Computed values

[r2SCAN+rVV10] Pb6Bi2Se2S7 (R-3m): average Bader charge of Pb = 1.05 e, average Bader charge of Bi = 1.17 e, average Bader charge of Se = -0.67 e, average Bader charge of S = -1.05 e